formula; case; functional; remark; ionization potential (IP) on the positive-polarization side [eV]; VBM depth below the vacuum level of the negative polar face [eV]; E_ea (positively polarised face) [eV]; electron affinity χ of the negatively poled surface [eV]; calculated E_gap (counting any surface states) [eV]
slab model of the orthorhombic Pca21 HfO2 (101) surface (free-standing, 8 cation layers); polar axis c, with 1 HCl taken up on each face per 36 Å² cell; r²SCAN+rVV10; "not checked against measurements; it may have no barrier to the lower form; sensitive to the arrangement of H; only metastable; the k-mesh can miss a band edge"; 6.00; 8.30; 2.75; 5.06; 3.25